Calculations on the reaction Hf-O + H2 → Hf-H + H-O of one molecule with one Hf-O bond in HfO2 glass (representative scissile bond of 2.2 Å, attacked Hf center 8-fold coordinated by O, departing O 3-fold by Hf, angled 103° and 144° from that bond) with r²SCAN+rVV10 (remark: barely checked against measurements; a learned potential made the glass; other bonds change too; probably about 0.2 eV too low, to judge by coupled cluster on molecules; the search is unsure in glasses with a metal; includes the molecule's move from another atom, where it may react more easily; the attacked bond doesn't fully break; a higher saddle may lie on the way) yield an energy barrier relative to the most stable pre-reaction complex at the bond of 2.27 eV.